TaN (space group P-6m2), WC-type structure, in hydrostatic tension; DFT (r2SCAN); interatomic distance of the most elongated Ta-N neighbor pair at 0% average linear strain 2.226 Å; interatomic distance of the most elongated Ta-N neighbor pair at 0.8% average linear strain 2.243 Å; interatomic distance of the most elongated Ta-N neighbor pair at 2% average linear strain 2.269 Å; interatomic distance of the most elongated Ta-N neighbor pair at 4% average linear strain 2.313 Å; interatomic distance of the most elongated Ta-N neighbor pair at 6% average linear strain 2.357 Å; interatomic distance of the most elongated Ta-N neighbor pair at 8% average linear strain 2.401 Å
TiN (space group Fm-3m, no. 225); RPBE on rescaled r2SCAN geometries (remark: not checked against measurements); area-normalised bulk conductance in the ballistic limit ([10-1] direction, 300 K) 1.23 ×10¹⁵ S/m²
amorphous InGaZnO4, O atom (bonded to 1 In and 3 Ga at 1.89 to 2.36 Å), undefected host, quenched structure no. 6; HSE06 on r2SCAN geometries (remark: such values missed their lab check; a learned potential made the glass); NQCC C_Q for ¹⁷O -3.31 MHz
TiF2 adsorbate on Al-terminated γ-TiAl (110); r2SCAN+rVV10//rev-vdW-DF2 (remark: the same calculation in rev-vdW-DF2 missed its lab check; the energy of spin polarization is rev-vdW-DF2's; the slab's lower magnetic state isn't used); reaction energy of formation from solid titanium, gaseous HF and gaseous H2 -4.25 eV
MoHCp2 adsorbed on Mo/Si-terminated tetragonal MoSi2(110); RPBE//rev-vdW-DF2 (remark: the same calculation in rev-vdW-DF2 missed its lab check); reaction energy of formation from solid molybdenum, gaseous CH4 and gaseous H2 12.72 eV
Kr + Tc system (two neutral atoms in free space), lowest state found, repulsive part of V(R), classical collision of moving Kr with stationary Tc, lab-frame projectile energy; scalar-relativistic r2SCAN (remark: not checked against measurements); stopping cross section due to elastic nuclear collisions at 186 eV 441 eV Å²; stopping cross section due to elastic nuclear collisions at 557 eV 836 eV Å²; stopping cross section due to elastic nuclear collisions at 1856 eV 1500 eV Å²; stopping cross section due to elastic nuclear collisions at 5568 eV 2350 eV Å²
cubic boron arsenide (space group F-43m, No. 216), substitutional Zn impurity at the B site, net charge -1 e; hybrid DFT (HSE06); onsite force constant Φ_ii of the zinc atom along any direction 15.0 eV/Å²
amorphous In-Ga-Zn-O (In:Ga:Zn = 2:1:2), 28 Zn atoms, undefected host, quenched structure no. 2; r2SCAN with semicore states (remark: such values missed their lab check; a learned potential made the glass); mean abs(C_Q) of Zn-67 over all sites 22.2 MHz; average magnitude of C_Q(⁶⁷Zn) for the 22 Zn atoms bonded to 4 O 23.7 MHz; average magnitude of C_Q(⁶⁷Zn) for the 6 Zn atoms bonded to 5 O 16.6 MHz
reaction ScCl3(PH3)(g) → ScCl2(PH3)(g) + Cl(g); PBE0-D3(BJ)//ωB97X-D3(BJ) (remark: not checked against measurements); bond dissociation energy at 0 K 5.17 eV
wurtzite GaN with Sr on 8.33% of the cation sites and Si on 8.33% of the cation sites, stress-free, one quasi-random Ga40Sr4Si4N48 cell; DFT (r2SCAN) (remark: the same calculation in r2SCAN+rVV10 missed its lab check); ε_∞,⊥ 5.50; extraordinary component of the high-frequency dielectric tensor, E ∥ c 5.67
CNH2 adspecies on the Al termination of Al3Ti(110); rev-vdW-DF2 (remark: this method missed its lab check); E_form (ref. CH4(g), NH3(g), H2(g)) 1.65 eV
CO adsorbed on the Ir(111) surface; detailed balance with unit sticking on optB88-vdW//rev-vdW-DF2 (remark: the same calculation in rev-vdW-DF2 missed its lab check on binding energies); base-10 logarithm of the desorption rate constant in s⁻¹ at 200 °C -6.0; base-10 logarithm of the desorption rate constant in s⁻¹ at 300 °C -2.3; base-10 logarithm of the desorption rate constant in s⁻¹ at 400 °C 0.4
AlN (wurtzite), Ca content 16.7% and Hf content 16.7% of cation sites, (0001) film, -2% epitaxial strain, one Al32Ca8Hf8N48 SQS supercell; DFT (r2SCAN) (remark: the same calculation in r2SCAN+rVV10 missed its lab check); ε_∞,⊥ 4.92; extraordinary component of the high-frequency dielectric tensor, E ∥ c 5.09
a-TiO2 surface terminated by OH (4.1 nm⁻²), with Ru(dmbd)(CO)2 chemisorbed through loss of CO from Ru(dmbd)(CO)3, reaction Ru(dmbd)(CO)2* + H2 → RuH(CO)2(dmbd·H)* (and then RuC8H12O2 leaves to the gas), cell footprint 1.46 nm²; HSE06-D3(BJ)//r2SCAN+rVV10 (remark: not checked against measurements; one patch of a glass that a learned potential made); reaction energy to the adsorbed products, relative to the separated reactants -0.61 eV; net reaction energy with reactants and products at infinite separation 0.45 eV; by-product desorption energy 1.05 eV
gas-phase reaction Ni(CO)3(OH2) → Ni(CO)2(OH2) + CO; a collision-limit estimate on ωB97M-V//PBE0-D3(BJ) (remark: not checked against measurements); log10 of the upper limit to the high-pressure-limit rate constant (s⁻¹) at 200 °C 7.2; log10 of the upper limit to the high-pressure-limit rate constant (s⁻¹) at 300 °C 9.0; log10 of the upper limit to the high-pressure-limit rate constant (s⁻¹) at 400 °C 10.2
aqueous reaction Si(OH)2NH(SiH2NH) (ring cluster model of silicon nitride) + H3O⁺ with acid hydrolysis of the Si–N bond at Si(OH)2-NH, associative attack at 1 molar etchant, with 3 more water molecules included explicitly; DLPNO-CCSD(T)/CBS//B3LYP-D4 plus ωB97M-V/SMD solvation (remark: this method missed its lab check); ΔG(separated reactants → reactant complex) at 25 °C 0.5 kJ mol⁻¹; Gibbs free energy change at 25 °C from the separated reactants to transition state 1 (Si-O bond-forming step) 6.2 kJ mol⁻¹; Gibbs free energy of the first intermediate (adduct) relative to the separated reactants at 25 °C -29.0 kJ mol⁻¹; second-intermediate free energy referenced to the free reactants (adduct, 25 °C) -28.9 kJ mol⁻¹; ΔG_PC relative to isolated reactants (T = 25 °C) -111.8 kJ mol⁻¹
aminated monoclinic HfO2(001), with 3.8 bridging NH2 and 3.8 bridging OH per nm², band of the wag of NH2 bonded to two Hf (mixed with the twist of NH2 bonded to two Hf; 4 modes per cell), cell covering 1.1 square nanometres; r2SCAN+rVV10 (remark: such values missed their lab check in r2SCAN+rVV10); intensity-weighted mean harmonic frequency 720 cm-1; ω_harm (D in place of H) 557 cm-1
surface step SiI2OC(CH3)(CHC(CH3)(O))* → acac* + SiI2* on the Ni/Si-terminated NiSi(111) surface, acac: acetylacetonate; rev-vdW-DF2 (remark: not checked against measurements; the surface itself rearranges; a bond is so stretched that an adsorbate may be little more than its pieces); ΔE of reaction with adsorbates at infinite separation -0.33 eV
aqueous-phase reaction of HF with Si(SiH3)2(OH)-SiH3 (Si cluster model) that breaks the Si-Si bond, associative attack at 1 molar etchant, with 3 more water molecules included explicitly; ωB97M-V/SMD//B3LYP-D4 (remark: this method missed its lab check); ΔE‡_elec(gas) contribution to ΔG‡ (25 °C) 81.5 kJ mol⁻¹; implicit-solvent correction to the activation free energy at 25 °C -39.2 kJ mol⁻¹; zero-point energy contribution to the Gibbs free energy of activation at 25 °C 2.4 kJ mol⁻¹; thermal enthalpy correction to ΔG‡ (excluding ZPE) at 25 °C 0.8 kJ mol⁻¹; entropic contribution (−TΔS‡) to the Gibbs free energy of activation at 25 °C 47.7 kJ mol⁻¹
cation–anion codoped Pca2₁ HfO2 (Ta on 3.12% of cation sites, N on 1.56% of anion sites), relaxed lattice parameters and positions (zero stress), one Hf31TaO63N SQS, no configurational averaging; r2SCAN+rVV10; mean Born dynamical charge of Ta 6.06 e; mean Born dynamical charge of Hf 5.22 e; mean Born dynamical charge of O -2.61 e; mean Born dynamical charge of N -3.20 e
(111)-oriented bixbyite In2O3 with a clean surface, reaction In* + Al(CH3)3(g) → [1 Al in In's place]* + In(CH3)3(g) at a top In atom (originally bonded to 5 O), simulation cell with a 1.78 nm² cross-section parallel to the surface; RPBE//r2SCAN+rVV10 (remark: not checked against measurements); reaction energy ΔE of the surface conversion -1.77 eV
gaseous Co(EtCp)H, name: (ethylcyclopentadienyl)hydridocobalt; ωB97M-V//ωB97X-D3(BJ); Co 3d character of the added electron's orbital in the geometry-optimised anion 92 %; C 2p character of the added electron's orbital in the geometry-optimised anion 6 %; root-mean-square radius of the excess electron's orbital at the optimized anion geometry 1.0 Å
the gas-phase dissociative electron attachment e⁻ + Sc(NH2)3 → Sc(NH2)2⁻ + NH2; r2SCAN-D4//ωB97X-D3(BJ) (remark: not checked against measurements); minimum energy thermochemically required for the reaction at 0 K 3.75 eV
Si-terminated Mo3Si(110) with an adsorbed F atom; rev-vdW-DF2; d_min(F–Si), adsorbate F to surface Si 1.64 Å